Simulation summary

| crystal | symmetry | case | functional | remark | result |
|---|---|---|---|---|---|
| V3TiC | Pnma | S_{i} | r2SCAN meta-GGA | in a cell of 40 atoms, with one C atom pushed out of its site | interstitial sulfur binding energy 2.34 eV; relaxation volume of one S interstitial 12.4 Å^3 |
| InSm2Te | Cmcm | neutral Vac_{In}, In-rich | r2SCAN+rVV10 | - | formation energy E_f 2.69 eV |
| Sr4Os6O19 | I23 | - | r2SCAN meta-GGA | - | largest atomic magnetic moment 0.61 μ_B; magnetization 0.00 T; energy by which FM order is favored over the best competing order -43 meV per magnetic atom |
| NiNbB3 | Cmcm | - | r2SCAN meta-GGA | - | modulus of elasticity in shear 131 GPa; E-modulus 341 GPa |
| GaNaO2 | Pbca | Co_{i} | r2SCAN meta-GGA | - | interstitial cobalt binding energy -3.96 eV; relaxation volume of one Co interstitial 15.4 Å^3; M_tot(host cell + one Co atom) − M_tot(host cell) 1.17 μ_B |
| AlCoFe4 | P4/mmm | - | r2SCAN meta-GGA | - | magnetic moment per atom 2.01 μB per atom |
| ThCr2Si2-type Cu2BaS2 | - | - | r2SCAN+rVV10 | - | density ρ 5.80 g/cm3; decomposition energy ΔEd (compound minus competing phases) 8 meV per atom; cohesive energy of the solid 4.45 eV atom⁻¹ |
| TcSn3Hf12O32 | C2 | - | r2SCAN meta-GGA | - | modulus of elasticity in shear 83 GPa; E-modulus 218 GPa |
| Gd2ZrO5 | P21/c | - | HSE06 hybrid DFT | - | computed minimum direct energy gap 5.53 eV; density ρ 7.30 g/cm3; decomposition energy ΔEd (compound minus competing phases) 39 meV per atom |
| hexagonal La2O3 | P-3m1 | N_{i} | r2SCAN, against HSE06's band edges | - | donor ionization energy 3.16 eV; acceptor ionization energy ΔEA from the valence band edge 2.47 eV; deepest defect transition level, from the nearer of the VBM and CBM 2.47 eV |
| Rh3Li | Imm2 | (010) surface plane, sites: 1 | RPA, on RPBE's structures | - | RPA adsorption energy of H -0.84 eV |
| NaZr2Cl6F2 | Immm | - | r2SCAN+rVV10 | - | magnetic moment per atom 0.00 μB per atom |